Simulation summary

SiO2-covered Si(001) strained by 1.5% in biaxial compression, O atom (bonded to 2 Si at 1.61 Å with an angle of 142°; 5.8 Å into the amorphous SiO2 from the interface) in a stack / DFT-HSE06 (remark: one small model of the interface) / IAO partial charge on O in the ground state -0.93 e
HfO2-on-SiO2 dielectric stack on the (001) surface of silicon, O atom (bonded to 2 Si at 1.65 to 1.66 Å with an angle of 141°; 2.1 Å from the defect's centre; 0.1 Å into the Si from the Si/SiO2 interface at the channel's upper face) at a Si dangling bond (backed by two Si and one O) with added F (charge 0; 0.2 Å into the Si from the Si/SiO2 interface at the channel's upper face) in a stack / DFT-HSE06 (remark: one small model of the interface) / IAO partial charge on O in the ground state -0.89 e
Hf0.5Zr0.5O2/SiO2 on Si(001), O atom (bonded to 3 Hf at 2.04 to 2.15 Å; 1.3 Å into the amorphous Hf0.5Zr0.5O2 from the SiO2/Hf0.5Zr0.5O2 interface nearest the channel's lower face) in a stack / DFT-HSE06 (remark: one small model of the interface) / IAO partial charge on O in the ground state -0.80 e
SiO2/Al0.25Ga0.75N stack with interfaces on the polar Al0.25Ga0.75N faces, O atom (bonded to 2 Si at 1.65 Å with an angle of 141°; 6.2 Å into the amorphous SiO2 from the interface at the metal face (0001) of Al0.25Ga0.75N) in a stack / DFT-HSE06 (remark: one small model of the interface) / IAO partial charge on O in the ground state -0.91 e
amorphous HfO2 on an amorphous Al2O3 substrate, O atom (bonded to 3 Hf at 2.06 to 2.22 Å; 3.3 Å from the defect's centre; 2.6 Å into the amorphous HfO2 from the interface) at an O vacancy (charge +2; 0.3 Å into the amorphous Al2O3 from the interface) in a stack / DFT-HSE06 (remark: one small model of the interface; includes a wider rearrangement of the stack; atoms move off their sites; the defect has rebonded away from its first site) / IAO partial charge on O in the ground state -0.79 e
Al2O3/SiO2 on Si(001), O atom (bonded to 2 Si at 1.61 to 1.67 Å with an angle of 139°; 1.6 Å from the defect's centre; at the Si/SiO2 interface at the channel's lower face) at a Si dangling bond (backed by two Si and one O) (charge +1; 0.9 Å into the Si from the Si/SiO2 interface at the channel's lower face) in a stack / DFT-HSE06 (remark: one small model of the interface) / IAO partial charge on O in the ground state -0.85 e
SiO2/Si0.75Ge0.25(110) stack with the Si0.75Ge0.25 coherently strained to silicon, O atom (bonded to 1 H at 1.00 Å and 2 Si at 1.74 Å; bonded to the added H; 2.6 Å into the amorphous SiO2 from the interface) at interstitial H (charge +1; 3.0 Å into the amorphous SiO2 from the interface) in a stack / DFT-HSE06 (remark: one small model of the interface) / IAO partial charge on O in the ground state -0.76 e
amorphous Al2O3 on an amorphous InGaZn4O7 substrate, O atom (bonded to 4 Zn at 1.93 to 2.28 Å; 1.4 Å into the amorphous InGaZn4O7 from the interface) in a stack / DFT-HSE06 (remark: one small model of the interface) / IAO partial charge on O in the ground state -1.35 e
amorphous Al2O3 on an amorphous InGaZnO4 substrate, O atom (bonded to 1 Ga at 1.83 Å, 1 Zn at 2.04 Å and 1 In at 2.09 Å; 4.9 Å into the amorphous InGaZnO4 from the interface) in a stack / DFT-HSE06 (remark: one small model of the interface) / IAO partial charge on O in the ground state -0.96 e
Al2O3 layer on the 4H-SiC(0001) surface, O atom (bonded to 3 Al at 1.78 to 1.84 Å; 5.9 Å into the amorphous Al2O3 from the interface at the Si face (0001) of 4H-SiC) in a stack / DFT-HSE06 (remark: one small model of the interface) / IAO partial charge on O in the ground state -0.91 e
amorphous HfO2 on an amorphous In2O3 substrate, O atom (bonded to 1 H at 0.97 Å and 2 In at 2.17 to 2.18 Å; bonded to the added H; 5.6 Å into the amorphous In2O3 from the interface) at an O vacancy with added 2 H (charge +4; 2.1 Å into the amorphous In2O3 from the interface) in a stack / DFT-HSE06 (remark: one small model of the interface; the passivant doesn't stay bonded at the defect) / IAO partial charge on O in the ground state -0.72 e
amorphous ZrO2 on an amorphous Al2O3 substrate, O atom (bonded to 3 Al at 1.74 to 1.93 Å; 4.2 Å into the amorphous Al2O3 from the interface) in a stack / DFT-HSE06 (remark: one small model of the interface) / IAO partial charge on O in the ground state -0.89 e
amorphous HfO2 on monolayer WS2, O atom (bonded to 1 H at 0.96 Å and 2 Hf at 2.12 to 2.18 Å; 1.2 Å into the amorphous HfO2 from the interface) in a stack / HSE06 on HSE06+D3(BJ) geometries (remark: one small model of the interface) / IAO partial charge on O in the ground state -0.78 e
HfO2/Ga-terminated GaAs(001), O atom (bonded to 4 Hf at 2.07 to 2.27 Å; 6.0 Å into the amorphous HfO2 from the interface) in a stack / DFT-HSE06 (remark: one small model of the interface) / IAO partial charge on O in the ground state -0.74 e
o-Hf0.5Zr0.5O2(100)/a-SiO2 heterostructure, O atom (bonded to 2 Hf at 2.13 to 2.20 Å and 2 Zr at 2.13 to 2.27 Å; 5.3 Å into the orthorhombic Hf0.5Zr0.5O2 from the interface) in a stack / DFT-HSE06 (remark: one small model of the interface; the alloy is an ordered stand-in) / IAO partial charge on O in the ground state -0.79 e
amorphous Y2O3 on an amorphous SiO2 substrate, O atom (bonded to 3 Y at 2.15 to 2.18 Å; 5.2 Å into the amorphous Y2O3 from the interface) in a stack / DFT-HSE06 (remark: one small model of the interface) / IAO partial charge on O in the ground state -0.79 e